{"compound": "HfSiO4", "space_group": "I41/amd", "system": "F on O's site next to P on Si's site, charge -4, C1 symmetry, local vibrational mode: the highest of 3, mainly a stretch of O-P, in a phonon gap", "method": "RPBE at r²SCAN's lattice", "remark": "its lab check passed, but had no case like this", "ω_harm [cm⁻¹]": 764}
{"compound": "Mo(110) with no preadsorbed species", "system": "band of the umbrella of CH3 bonded to C (2 modes per cell) at the reacting site after the step AlMe2(OiPr) → AlMe(OiPr)* + Me*, 1.1 nm² cell", "method": "DFT-PBEsol", "remark": "such values missed their lab check in r2SCAN+rVV10; the product may have lower forms", "intensity-weighted average harmonic wavenumber [cm⁻¹]": 1332}